Computed values

When LiYPo2 (R-3m) is calculated with DFT-PBEsol, the mean electron effective mass is 0.35 m_e.
When LaYSiN2O2 (P3m1) is calculated with DFT (LDA), the mean electron effective mass is 0.41 m_e.
When C4H4O2 (P21) (at a pressure of 1 GPa) is calculated with SOGGA11, the mean electron effective mass is 2.37 m_e.
We ran DFT-HSE06 on BeMg7S6Se2 (P3m1) and found that its mean electron effective mass is 0.26 m_e.